DFT results

Au2 Hg1 S2 Se2 Si1 [Fmm2] was studied in LDA, where its formation enthalpy equals -0.2 eV per atom.

As measured, PbCO3 (cerussite, Pnma) has a formation enthalpy of -699.2 kJ/mol (298.15 K). PbCO<sub>3</sub> (lead(II) carbonate) [Pmmn] was studied in r2SCAN, where its formation enthalpy equals -1.4 eV per atom.

Within RPA@r2SCAN, Hg1 Mg1 S2 [P3m1] is found to have a formation enthalpy of -1.0 eV per atom.

Within PET-MAD-S 1.6 (machine-learned potential), Au1 Zn8 [I4/mmm] is found to have a formation enthalpy of -0.1 eV per atom.

La2NBi [P4/nmm] was studied in PBEsol, where its formation enthalpy equals -1.3 eV per atom.

C3 Fe6 N2 [R-3m] was studied in MACE-MPA-0 (machine-learned potential) (remark: doubtful: it relaxed to a cell whose proportions differ from the given one's by over 8%), where its formation enthalpy equals 0.2 eV per atom.

Pb4 S6 Se1 Sn3 [Cm] was studied in LDA (remark: doubtful: it includes the strain energy of another functional's geometry), where its formation enthalpy equals -0.7 eV per atom.

Within LDA, Al6 S3 Se2 Te1 [P3m1] is found to have a formation enthalpy of -0.7 eV per atom.

Within r2SCAN, Hf1 S5 [Cmcm] (remark: doubtful: it includes the strain energy of another functional's geometry) is found to have a formation enthalpy of -0.8 eV per atom.

Within r2SCAN, Ga4 Ge2 La2 Ni1 [I4/mmm] is found to have a formation enthalpy of -0.6 eV per atom.

Ge1 Hf1 O6 Zr1 [P3m1] was studied in r2SCAN, where its formation enthalpy equals -2.9 eV per atom.

O6 Pb2 Sn1 Zr1 [P4mm] was studied in r2SCAN, where its formation enthalpy equals -2.2 eV per atom.

Within rMS-RPBEl, Cu5 Ni4 Sn3 [P3m1] (remark: doubtful: it includes the strain energy of another functional's geometry) is found to have a formation enthalpy of -0.1 eV per atom.

Ag1 Sc1 Zn4 [P6<sub>3</sub>mc] was studied in PBEsol, where its formation enthalpy equals -0.2 eV per atom.

O6 Ru2 Sr1 [P6<sub>3</sub>/mcm] was studied in r2SCAN, where its formation enthalpy equals -1.6 eV per atom.

Hf4 Mo1 Ti1 [Amm2] was studied in LDA (remark: doubtful: it includes the strain energy of another functional's geometry), where its formation enthalpy equals 0.0 eV per atom.

Ir1 Ta1 [Pmma] was studied in optB88-vdW (remark: doubtful: it includes the strain energy of another functional's geometry), where its formation enthalpy equals -0.6 eV per atom.

Ag2 Br2 Cd1 I2 [P1] was studied in PBEsol, where its formation enthalpy equals -0.6 eV per atom.

Within r2SCAN, Co7 Sn1 [Fm-3m] is found to have a formation enthalpy of 0.1 eV per atom.

Au1 Ba1 Sn1 [Pmmm] was studied in HSE06 (remark: doubtful: it includes the strain energy of another functional's geometry), where its formation enthalpy equals -0.7 eV per atom.

Within HSE06, Cu1 Se4 V2 [C2/m] is found to have a formation enthalpy of -0.7 eV per atom.

Within RPA@r2SCAN, ScAu2Zn [Fm-3m] (remark: doubtful: it includes the strain energy of another functional's geometry) is found to have a formation enthalpy of -0.6 eV per atom.

Within r2SCAN, As3 Ga1 In4 P2 [Cm] is found to have a formation enthalpy of -0.4 eV per atom.

Within rVV10, CoSbSe4 [C2/m] is found to have a formation enthalpy of -0.2 eV per atom.

Cs2K2ZnBi2 [R-3m] was studied in N12, where its formation enthalpy equals -0.2 eV per atom.

Ge1 Se1 Sn1 Te1 [Pmmm] was studied in PBEsol, where its formation enthalpy equals -0.2 eV per atom.

Experiment gives GeSe (Pnma) a formation enthalpy of -50.3 kJ/mol (298.15 K). Within LDA, rock salt germanium(II) selenide is found to have a formation enthalpy of -0.3 eV per atom.

Within LDA, Ti2CoMg [F-43m] (remark: doubtful: it includes the strain energy of another functional's geometry) is found to have a formation enthalpy of 0.2 eV per atom.

As1 B2 In4 P5 [P3m1] was studied in SevenNet-0+D3(BJ) (machine-learned potential), where its formation enthalpy equals 0.1 eV per atom.

Within PET-OMat-S (machine-learned potential), Fe7 Ir3 Ni3 Pd1 [P4mm] is found to have a formation enthalpy of 0.0 eV per atom.

Within HSE06, K2CdSiTe4 [I-42m] is found to have a formation enthalpy of -0.7 eV per atom.

Cd1 Ge1 Mn1 [P4/nmm] was studied in r2SCAN+rVV10, where its formation enthalpy equals 0.0 eV per atom.